| Compound | Space group | Method | Result |
|---|---|---|---|
| Co<sub>5</sub>WCr<sub>2</sub> | Cmmm, No. 65 | SevenNet-0 (machine-learned potential) | shear modulus (Hill average) 58.65 GPa; Young's modulus (Hill average) 160.9 GPa; Poisson's ratio (Hill average) 0.372; longitudinal speed of sound in a polycrystal 5.231 km/s; transverse speed of sound in a polycrystal 2.363 km/s; elastic Debye temperature 351.4 K |
| Mo<sub>3</sub>Ta | Fm-3m, No. 225 | EAM (force field) | shear modulus (Hill average) 108.5 GPa; Young's modulus (Hill average) 285.3 GPa; elastic constant C11 403.6 GPa; elastic constant C12 183.7 GPa; elastic constant C44 107.5 GPa; Poisson's ratio (Hill average) 0.315 |